crystal & system & theory & remark & stable charge across the gap of Al0.25Ga0.75N [e] \\
\hline
N dangling bond (backed by two Si) with added H near the interface of Si$_{3}$N$_{4}$ on the polar faces of Al$_{0.25}$Ga$_{0.75}$N & 3.4 Å into amorphous Si$_{3}$N$_{4}$ from interface 2 (N face, (000$\bar{1}$), of Al$_{0.25}$Ga$_{0.75}$N) & DFT (r2SCAN) & one site in one model; shallow levels aren't counted; a lower structure may be missing; a form with H as a separate proton is probably lower & 0.00 \\